* W2FeRh9 [P4/mmm]: r2SCAN+SOC MAE per unit volume 0.91 MJ/m³, magnetic anisotropy energy (MAE) 0.95 meV per magnetic atom